DFT results

Compound  Symmetry  Method  Remark  Mixing enthalpy with respect to Fm-3m AgCl and Fm-3m AgI [meV atom⁻¹]
ordered AgI<sub>0.25</sub>Cl<sub>0.75</sub>  Pm-3m  HSEsol  doubtful: it includes the strain energy of another functional's geometry  19.41
ordered AgI<sub>0.5</sub>Cl<sub>0.5</sub>  P4/mmm  r2SCAN meta-GGA  doubtful: the cell and its end members may not have kept one structure  24.77